We ran HSE06 (partly with r2SCAN force constants) + T-matrix and Boltzmann transport on In on Zn's site in ZnTe (space group F-43m) (charge +1, no free-carrier scattering, 1e20 defects/cm³) (remark: the same calculation in r2SCAN missed its lab check on dopants that give free carriers; the change in the bonds probably reaches beyond the atoms calculated) and found that its average phonon-defect scattering rate at 0.5 THz due to the mass difference only is 0.016 ns⁻¹, its average phonon-defect scattering rate at 1 THz due to the mass difference only is 0.59 ns⁻¹, its average phonon-defect scattering rate at 1.5 THz due to the mass difference only is 11 ns⁻¹ and its average phonon-defect scattering rate at 2 THz due to the mass difference only is 7.6 ns⁻¹.
When Zr_Ga in gallium(III) arsenide (charge state q = 0, spin S = 1/2, defect density 1×10²⁰ cm⁻³) is calculated with HSE06 (partly with r2SCAN force constants) + T-matrix and Boltzmann transport (remark: the same calculation in r2SCAN missed its lab check; leaves out scattering by the defect's spin or reorientation; from a small supercell, whose images affect the defect strongly), the average phonon-defect scattering rate at 0.5 THz due to the mass difference only is 0.0010 ns⁻¹, the average phonon-defect scattering rate at 1 THz due to the mass difference only is 0.021 ns⁻¹, the average phonon-defect scattering rate at 1.5 THz due to the mass difference only is 0.18 ns⁻¹, the average phonon-defect scattering rate at 2 THz due to the mass difference only is 1.8 ns⁻¹, the average phonon-defect scattering rate at 3 THz due to the mass difference only is 3.1 ns⁻¹ and the average phonon-defect scattering rate at 4 THz due to the mass difference only is 0.51 ns⁻¹.
We ran HSE06 (partly with r2SCAN force constants) + T-matrix and Boltzmann transport on B_Hf in baddeleyite-type hafnium dioxide (q = +3, B relaxed off-site to a vacancy–interstitial-like geometry, no electron–phonon scattering, defect density 1e20 cm⁻³) (remark: the same calculation in r2SCAN missed its lab check on dopants that give free carriers; the host's anharmonic force constants fit less well than usual) and found that its average phonon-defect scattering rate at 1.5 THz due to the mass difference only is 0.85 ns⁻¹, its average phonon-defect scattering rate at 2 THz due to the mass difference only is 2.5 ns⁻¹, its average phonon-defect scattering rate at 3 THz due to the mass difference only is 14 ns⁻¹, its average phonon-defect scattering rate at 4 THz due to the mass difference only is 38 ns⁻¹, its average phonon-defect scattering rate at 6 THz due to the mass difference only is 53 ns⁻¹ and its average phonon-defect scattering rate at 8 THz due to the mass difference only is 17 ns⁻¹.
When Au_Ga in β-gallia (octahedral Ga position, charge q = 0, defect density 1e20 cm⁻³) is calculated with r2SCAN + T-matrix and Boltzmann transport (remark: this method missed its lab check; the longest shear waves are probably too slow), the average phonon-defect scattering rate at 1 THz due to the mass difference only is 0.32 ns⁻¹.
We ran r2SCAN + T-matrix and Boltzmann transport on O_Ge in zinc-blende Ge0.5Si0.5 (q=-1, 1 unpaired electron, O off its site, interstitial-plus-vacancy-like, ordered cell, phonon–free-carrier scattering off, defect density 1×10²⁰ cm⁻³) (remark: this method missed its lab check on dopants that give free carriers; leaves out scattering by the defect's spin or reorientation; the real, disordered material conducts heat much less well) and found that its average phonon-defect scattering rate at 0.5 THz due to the mass difference only is 0.0058 ns⁻¹, its average phonon-defect scattering rate at 1 THz due to the mass difference only is 0.092 ns⁻¹, its average phonon-defect scattering rate at 1.5 THz due to the mass difference only is 0.47 ns⁻¹, its average phonon-defect scattering rate at 2 THz due to the mass difference only is 1.6 ns⁻¹, its average phonon-defect scattering rate at 3 THz due to the mass difference only is 13 ns⁻¹ and its average phonon-defect scattering rate at 4 THz due to the mass difference only is 54 ns⁻¹.
We ran HSE06 (partly with r2SCAN force constants) + T-matrix and Boltzmann transport on Ce_Zn in zinc(II) oxide ([defect] = 1×10²⁰ cm⁻³, q = +2, ignoring scattering from mobile carriers) (remark: the same calculation in r2SCAN missed its lab check on dopants that give free carriers; the longest shear waves are probably too slow) and found that its average phonon-defect scattering rate at 0.5 THz due to the mass difference only is 0.015 ns⁻¹ and its average phonon-defect scattering rate at 1 THz due to the mass difference only is 0.26 ns⁻¹.
We ran r2SCAN + T-matrix and Boltzmann transport on Ge on Al's site in AlSb (space group F-43m) (charge -1, Ge relaxed off the site, like an interstitial beside a vacancy, no free-carrier scattering, 1e20 defects/cm³) (remark: this method missed its lab check on dopants that give free carriers) and found that its average phonon-defect scattering rate at 0.5 THz due to the mass difference only is 0.0099 ns⁻¹, its average phonon-defect scattering rate at 1 THz due to the mass difference only is 0.23 ns⁻¹, its average phonon-defect scattering rate at 1.5 THz due to the mass difference only is 3.4 ns⁻¹, its average phonon-defect scattering rate at 2 THz due to the mass difference only is 12 ns⁻¹ and its average phonon-defect scattering rate at 3 THz due to the mass difference only is 7.0 ns⁻¹.
We ran HSE06 (partly with r2SCAN force constants) + T-matrix and Boltzmann transport on Cr_In in indium(III) arsenide (defect charge +1, spin moment 2 μ_B, concentration 1·10²⁰ cm⁻³, neglecting scattering by free electrons and holes) (remark: the same calculation in r2SCAN missed its lab check on dopants that give free carriers; leaves out scattering by the defect's spin or reorientation) and found that its average phonon-defect scattering rate at 0.5 THz due to the mass difference only is 0.016 ns⁻¹, its average phonon-defect scattering rate at 1 THz due to the mass difference only is 0.35 ns⁻¹, its average phonon-defect scattering rate at 1.5 THz due to the mass difference only is 4.0 ns⁻¹ and its average phonon-defect scattering rate at 2 THz due to the mass difference only is 24 ns⁻¹.
We ran HSE06 (partly with r2SCAN force constants) + T-matrix and Boltzmann transport on Se_O in rutile stannic oxide (neutral charge state, relaxed off-site Se, defect density 1e20 cm^-3) (remark: the same calculation in r2SCAN missed its lab check) and found that its average phonon-defect scattering rate at 1.5 THz due to the mass difference only is 0.24 ns⁻¹, its average phonon-defect scattering rate at 2 THz due to the mass difference only is 0.91 ns⁻¹, its average phonon-defect scattering rate at 3 THz due to the mass difference only is 17 ns⁻¹, its average phonon-defect scattering rate at 4 THz due to the mass difference only is 14 ns⁻¹, its average phonon-defect scattering rate at 6 THz due to the mass difference only is 25 ns⁻¹ and its average phonon-defect scattering rate at 8 THz due to the mass difference only is 25 ns⁻¹.
We ran PBEsol (partly with r2SCAN force constants) + T-matrix and Boltzmann transport on Fe_In in indium gallium zinc oxide (space group #160) (ordered structure, neutral charge state, 5 unpaired electrons, defect concentration 1×10²⁰ cm⁻³) (remark: the same calculation in r2SCAN missed its lab check; leaves out scattering by the defect's spin or reorientation; the real, disordered material conducts heat much less well) and found that its average phonon-defect scattering rate at 3 THz due to the mass difference only is 10 ns⁻¹.